DFT results

## surface reaction CH₃CH(CH₃)OH_ads → CH₃C(CH₃)OH_ads + H_ads on Mo(110) with 2.9 × 10¹⁴ cm⁻² of preadsorbed (CH₃)₃CN, 1.75 nm² cell
RPBE//rev-vdW-DF2 results
transition-state energy relative to the gas-phase reactant: 2.75 eV

## reaction Rh(acac)(cod)* → Rh(acac)* + cod* on Rh(111) precovered with 23.5 B per nm², 1.57 nm² cell, acac: acetylacetonate, cod: 1,5-cyclooctadiene
r2SCAN+rVV10//rev-vdW-DF2 results
remark: the same calculation in rev-vdW-DF2 missed its lab check on clean surfaces' barriers; the layer has a lower arrangement that the search missed; the barrier may be far too high, as the path may not begin at the reactant's lowest pose; the surface itself rearranges; the layer rearranges into a higher form than its reference, and a lower one may exist; the search may have missed a lower arrangement of the layer; the path may rise further; only an estimate, as no saddle converged; the slab's lower magnetic state isn't used
transition-state energy relative to the gas-phase reactant: -2.07 eV